{"compound": "cubic dysprosium oxide (Dy₂O₃)", "space_group": "No. 206", "system": "Ba at the Dy position, on the 8a site with 6 O neighbours at a mean 2.28 Å", "method": "DFT-r2SCAN", "number of unpaired non-4f electrons (q = +1)": 0.0, "number of unpaired non-4f electrons (q = 0)": 1, "number of unpaired non-4f electrons (q = -1)": 0.0}